When the NiAs-type RhTe (101̄1)/orthorhombic SrZnO₂ (100) interface, coincidence cell 2 is calculated with r2SCAN+rVV10 (remark: this method failed a lab check: work of separation), the work of separation is 1.06 J/m².
We ran DFT (r2SCAN) on a Tl₃Co/a-ZrO₂ gate stack (remark: a learned potential made the glass) and found that its work function of the parted electrode is 3.56 eV and its unrelaxed work of separation is 0.392 J/m².